Simulation summary

compound & system & method & remark & result \\
\hline
amorphous SiO2 with 4.1 OH per nm² & reaction O-H* + Ru(C6H6)(chd) → O-Ru(C6H6)(chd·H)* (Ru(C6H6)(chd) = (benzene)(1,3-cyclohexadiene)ruthenium), 1.45 nm² cell & HSE06-D3(BJ)//r2SCAN+rVV10 & r2SCAN+rVV10 missed its lab check on barriers; a lower path may exist; one patch of a glass that a learned potential made; the slab has a lower form & activation barrier relative to the adsorbed state 0.86 eV; ΔETS (vs. separated reactants) -0.33 eV \\
2×1-reconstructed clean Si(001) & reaction GeH2(g) → GeH2* (addition to dangling bonds; the Ge atom bridges the two sites) at neighbouring atoms of two dimers in one row (bare Si and bare Si), surface cell area 2.36 nm² & rev-vdW-DF2//r2SCAN+rVV10 & r2SCAN+rVV10 missed its lab check on barriers; a barrierless path may exist; a lower path may exist; a state with two lone dangling bonds may have a lower, spin-polarized form & Ea from the adsorbed state 0.83 eV; relative energy of the transition state (zero = separated reactants) -1.82 eV; backward reaction barrier 0.70 eV \\